crystal  case  theory  remark  adsorption energy E$_{ads}$ of the reactant (negative = exothermic) [eV]  E(separated products) − E(separated reactants) [eV]  energy of the adsorbed products relative to the separated reactants, prior to desorption [eV]  E$_{des}$ of the gas-phase product [eV]
α-cristobalite SiO$_{2}$(101) slab with 4.9 single Si–OH groups per square nanometer of surface  reaction O-SiH3* + HCOOH → O-SiH2(O2CH)* + H2 (co-reactant's ligand exchange; following O-H* + SiH3(NiPr2) → O-SiH3* + HNiPr2; the grafted Si is bonded to one O of the surface), computational cell spanning 1.63 nm^2  HSE06-D3(BJ)//r2SCAN+rVV10 with a CCSD(T) cluster correction  not checked against measurements  -0.76  -0.90  -0.95  0.04